Computed values

PET-MAD-S 1.6+D3(BJ) (machine-learned potential) gives a (110) slab of LiI [Fm-3m] (4.2 Å slab) a surface energy σ of 0.26 J/m2. HSE06@PBE gives a (11-20) slab of wurtzite SnC (7.1 Å thick hydrogen-passivated film) a calculated VBM–CBM gap of 3.48 eV. LDA gives Sb on the Mo site in NbMoCN [R3m] (1/7 substitution) (remark: doubtful: it includes the strain energy of another functional's geometry) a ΔE_sub of 4.10 eV. LDA gives Zr2SnPbH6 [Amm2] a DOS near E_F (about ±0.4 eV) of 0.208 states/eV per atom.